DFT results

formula & system & method & remark & vibrational frequency of O in the fixed host (lowest of three modes) [cm⁻¹] & vibrational frequency of O in the fixed host (middle of three modes) [cm⁻¹] & vibrational frequency of O in the fixed host (highest of three modes) [cm⁻¹] \\
\hline
excess oxygen atom in a-Ta$_4$N$_5$ & 1.96, 2.12 and 2.14 Å from nearby tantalum atoms, at one cell's lowest-energy site & r2SCAN & a most stable site has a host atom moved to another place, and a lower one may have been missed; a learned potential made the glass & 382 & 477 & 561 \\
subsurface oxygen occupying an interstitial position in Si-terminated tetragonal WSi$_2$(112) & O adlayer at 4.8 at./nm² (4 at./cell), most weakly held atom buried at its energetically preferred site no more than 2.15 Å down, rest of the layer still on the surface & rev-vdW-DF2 & - & 302 & 417 & 723 \\